Computed values

At the r2SCAN+U+rVV10 level, FeSb3O6 (P-1) shows a cell volume per atom of 16.4 Å³/atom.
Experimentally, TiF2 (phase not stated) has a density of 3.79 g/cm³ (powder, 298 K). At the r2SCAN+U level, TiF2 (P-31m) shows a theoretical density of 3.63 g/cm^3.
According to r2SCAN meta-GGA, YMn4C3 (P4/mmm) has a net spin moment of 0.96 μ_B/atom.
According to r2SCAN meta-GGA, Ga3La5Ba (P21/m, no. 11) has a ΔHf of -0.47 eV atom⁻¹.
At the r2SCAN meta-GGA level, SnAlF7 (C2221, no. 20) shows a theoretical minimum direct band gap of 5.03 eV.
At the r2SCAN+rVV10 level, Cd2PF (I41/amd, no. 141) shows a theoretical density of 6.42 g/cm^3, an energy relative to the most stable decomposition products of 84 meV atom⁻¹ and an atomization energy per atom of 2.71 eV atom⁻¹.
At the r2SCAN meta-GGA level, Sc2Mg2BaN4 (C2/m, no. 12) shows a net spin moment of 0.00 μ_B/atom.
At the r2SCAN meta-GGA level, TiHf2N (Immm, no. 71) shows a B0 of 166 GPa.
At the r2SCAN+rVV10 level, V3As2Se3 (C2/m, no. 12) shows a largest local moment of 1.85 Bohr magnetons, a Js of 0.00 T, an absolute value of the spin polarization at EF of 0.00 % and a ferromagnetic stabilization energy relative to the lowest competing magnetic order of -50 meV per magnetic atom.
At the r2SCAN meta-GGA level, MnInGaAlO6 (P31m) shows a B0 of 197 GPa.
At the r2SCAN meta-GGA level, Cu3YO6 (I41/a, no. 88) shows a ΔHf of -1.42 eV atom⁻¹.
According to r2SCAN meta-GGA, InZn3N3 (I4/mmm, no. 139) has a net spin moment of 0.00 μ_B/atom.
At the r2SCAN meta-GGA level, Au7Fe2Nb (P4/mmm, no. 123) shows a ΔHf of 0.06 eV atom⁻¹.
At the r2SCAN meta-GGA level, NbIn2O3 (P21, no. 4) shows a ΔHf of -1.92 eV atom⁻¹.
At the r2SCAN+rVV10 level, BiP4 (Amm2, no. 38) (no spin) shows a ΔHf of 0.03 eV atom⁻¹.
According to r2SCAN meta-GGA, MgW2MoN6 (P63/mmc) has a B0 of 319 GPa.
According to r2SCAN meta-GGA, CoErGe (Pnma, no. 62) (remark: 4f moments left out) has a largest local moment of 1.21 Bohr magnetons, a Js of 0.00 T, an absolute value of the spin polarization at EF of 0.00 % and a ferromagnetic stabilization energy relative to the lowest competing magnetic order of -68 meV per magnetic atom.
At the HSE06 hybrid DFT level, LiClO4 (Pnma, no. 62) shows a theoretical minimum direct band gap of 8.39 eV.
At the r2SCAN meta-GGA level, tetragonal SrC2 shows a theoretical minimum direct band gap of 2.80 eV.
According to r2SCAN+rVV10, HgAu2As2 (C2/m, no. 12) has a net spin moment of 0.00 μ_B/atom.
At the r2SCAN+U level, marokite (Mn2CaO4) shows a G of 79 GPa and an E-modulus of 196 GPa.
According to r2SCAN meta-GGA, Gd3O4 (P-3m1) has a theoretical density of 8.39 g/cm^3, an energy relative to the most stable decomposition products of 39 meV atom⁻¹, an atomization energy per atom of 6.85 eV atom⁻¹ and a density of states at the Fermi energy of 0.03 per eV per atom.
At the r2SCAN meta-GGA level, Ru2SrTe5 (Cmcm, no. 63) shows a net spin moment of 0.00 μ_B/atom.
At the r2SCAN+U+rVV10 level, RuCrSbO7 (Cmcm, no. 63) shows a cell volume per atom of 12.2 Å³/atom.
According to HSE06 hybrid DFT, Rh3B7O13Br (F-43c, no. 219) has a theoretical minimum direct band gap of 3.09 eV and a theoretical density of 5.05 g/cm^3.
According to r2SCAN+rVV10, Cu5YO4 (P2/c, no. 13) has a net spin moment of 0.00 μ_B/atom.
According to r2SCAN meta-GGA, CdTiRbAs2 (Cccm, no. 66) has a cell volume per atom of 27.9 Å³/atom.
According to r2SCAN meta-GGA, ScGaHfO5 (Cc) has a cell volume per atom of 11.3 Å³/atom.
At the r2SCAN meta-GGA level, Al3YO6 (C2/c, no. 15) shows a B0 of 171 GPa.
According to r2SCAN meta-GGA, a (101)-oriented surface of Al2In3Pt2 (Immm, no. 71) has a work function φ of 4.04 eV.
At the r2SCAN meta-GGA level, SnPb2ZnSr3 (Imm2, no. 44) shows an energy released on N2 uptake of 0.83 eV per molecule and a gravimetric N2 uptake in the first step of 2.2 %.
According to r2SCAN meta-GGA, CuVSi2 (C2, no. 5) has a ΔHf of -0.19 eV atom⁻¹.